First-principles data

When a pair of neutral Se and Sr atoms in vacuum (lowest electronic state found, unrestricted calculation) is calculated with scalar-relativistic r2SCAN, the number of unpaired electrons (nα − nβ) at r = 0.3 Å is 0.00, the number of unpaired electrons (nα − nβ) at r = 0.35 Å is 0.00, the number of unpaired electrons (nα − nβ) at r = 0.45 Å is 0.00, the number of unpaired electrons (nα − nβ) at r = 0.5 Å is 0.00, the number of unpaired electrons (nα − nβ) at r = 0.6 Å is 2 and the number of unpaired electrons (nα − nβ) at r = 0.7 Å is 2.
When an O atom (bonded to 1 Ga and 3 Zn; 2.65 Å from the defect) at an O vacancy (charge 0; the missing O was bonded to 2 Ga and 2 Zn; nearest metals Ga at 1.5 Å, Ga at 1.7 Å, Zn at 2.5 Å, Zn at 2.6 Å and Ga at 3.3 Å) in non-crystalline Ga-Zn oxide of metal composition Ga:Zn = 5:1 is calculated with DFT-r2SCAN (remark: such values missed their lab check; a learned potential made the glass), the ¹⁷O quadrupole coupling C_Q (eQV_zz/h) is 2.57 MHz and the ηQ is 0.59.